C₉H₈BrNO (space group P1̄), at 2 GPa by rVV10 => lowest zone-centre optic mode frequency (negative when imaginary) 61.39 cm⁻¹
As1 Ge1 Zr3 (space group Cmcm) by DFT (PBEsol) => lowest zone-centre optic mode frequency (negative when imaginary) 74.13 cm⁻¹
Sc6Ga2N (space group Fm-3m) by DFT (PBEsol) => lowest zone-centre optic mode frequency (negative when imaginary) 84.72 cm⁻¹
C₆H₁₆Al₂Cl₄N₂ (space group P1̄), at 1.5 GPa by rVV10 => lowest zone-centre optic mode frequency (negative when imaginary) 59.72 cm⁻¹